Calculated properties

Calculations on PbSn2C3 (space group P3m1) (-2% uniaxial strain along [0001]) with PBE+D3 yield a volume of 16.8 Å³/atom.